When monoclinic CaScH₅ (No. 15) is calculated with r²SCAN, the B_0 is 59 GPa.
When YZrRu2 (P4/mmm) is calculated with PBEsol, the B_0 is 159 GPa.
When tetragonal Cr₃MnAl₂ (No. 99) is calculated with r²SCAN, the B_0 is 93 GPa.
We ran r²SCAN on hexagonal CePd₂In (No. 194) and found that its B_0 is 90 GPa.
When Sr2Cu6P5 (I4/mmm) is calculated with r²SCAN, the B_0 is 99 GPa.
When orthorhombic tungsten monophosphide is calculated with r²SCAN, the B_0 is 230 GPa.
As measured, MgF2 (Pa-3) has a bulk modulus of 123 GPa (PdF2 type). We ran r²SCAN on pyrite-type magnesium difluoride and found that its B_0 is 116 GPa.
When monoclinic CaV(PO₄)₂ (No. 12) is calculated with r²SCAN+U, the B_0 is 83 GPa.
When tetragonal ThSbSe (No. 129) is calculated with r²SCAN+rVV10, the B_0 is 87 GPa.
We ran r²SCAN+U on CeNiTeO6 (P42nm) and found that its B_0 is 155 GPa.
We ran r²SCAN+rVV10 on ZrCuSiAs-type LaZnAsO and found that its B_0 is 79 GPa.
We ran r²SCAN on ErTaO4 (C2/c) and found that its B_0 is 173 GPa.
We ran r²SCAN on tetragonal RhAg₈ (No. 139) and found that its B_0 is 115 GPa.
We ran r²SCAN on triclinic Bi₂Cu₅B₄O₁₄ (No. 2) and found that its B_0 is 65 GPa.
When orthorhombic trifluorosulfonium tetrafluoroborate (No. 62) is calculated with r²SCAN+rVV10, the B_0 is 15 GPa.
We ran r²SCAN on cubic Fe₇Ni (No. 229) and found that its B_0 is 193 GPa.
We ran r²SCAN+rVV10 on orthorhombic HfTi₂O₆ (No. 60) and found that its B_0 is 204 GPa.
When Gd2Hg (Pnma) is calculated with r²SCAN+rVV10, the B_0 is 57 GPa.
When tetragonal Li₂MnZr₆Cl₁₅ (No. 139) is calculated with r²SCAN+rVV10, the B_0 is 36 GPa.
When Zr6PtGa (P4/mmm) is calculated with r²SCAN, the B_0 is 115 GPa.
When orthorhombic CsMgScTe₃ (No. 63) is calculated with r²SCAN+rVV10, the B_0 is 23 GPa.
When Li6V2O7 (P-1) is calculated with r²SCAN+rVV10, the B_0 is 113 GPa.
We ran PBEsol on NiPdSi2 (P21/m) and found that its B_0 is 178 GPa.
When Sc2SiS (Cmcm) is calculated with r²SCAN, the B_0 is 104 GPa.